Calculated properties

Compound & Case & Theory & Remark & Bader charge of the As atom (in the top atomic layer) [e] & Bader charge of the As atom (in the second atomic layer) [e] & Bader charge of the As atom (in the third atomic layer) [e] & Bader charge of the As atom (in the fourth atomic layer) [e] & Bader charge of the As atom (in the fifth atomic layer) [e] \\
\hline
clean AlN(11-20) slab & neutral As atom on N's site, 1.07 nm² cell & r2SCAN+rVV10 & charges from the smooth valence density & -2.00 & -2.17 & -2.22 & -2.21 & -2.22 \\